First-principles data

r2SCAN ΔSCF on r2SCAN+rVV10 geometries gives a surface Mo atom (bonded to 10 Mo, and to Ti of the adsorbate; level with the adsorbate-free surface's top heavy atom; one of 2 alike) beside the adsorbed product of the step Ti(NMe2)3* → Ti(NMe2)2* + NMe2* (earlier: Ti(NMe2)4 dissociates at its bond to NMe2) on pristine Mo(110) (areal coverage of 0.89 per square nanometer) (remark: its lab check passed, but had no case like this; the product may have lower forms) an EB(Mo 3d5/2) (EF = 0, calibrated to one experimental line) of 227.47 eV, a Mo 3d5/2 relative binding energy (substrate line set to zero) of -0.42 eV, a Mo 3d5/2 CLS in the initial-state approximation, relative to the substrate peak of -0.39 eV and a screening component of the substrate-referenced molybdenum 3d5/2 binding-energy shift of -0.03 eV.